According to MVS, Au_{Cu} in Pt2CuAl in P4/mmm (site fraction 1/8) has an average DOS within approximately ±0.4 eV of the Fermi level of 0.210 states/eV per atom. At the HSE level, NbW4 in I4/m shows an average DOS within approximately ±0.4 eV of the Fermi level of 0.318 states/eV per atom.